Simulation summary

According to r²SCAN+rVV10, Rb3Au2Br in No. 139 has a formation energy of -0.76 eV/atom.